PBEsol gives TiPdSi2 (Pmc21) (remark: without LO-TO splitting) a highest-frequency Γ mode without LO–TO splitting of 426 cm^-1.

EAM (force field) predicts that trigonal AgCuAl₃ (P3m1) (remark: without LO-TO splitting) has a highest-frequency Γ mode without LO–TO splitting of 288 cm^-1.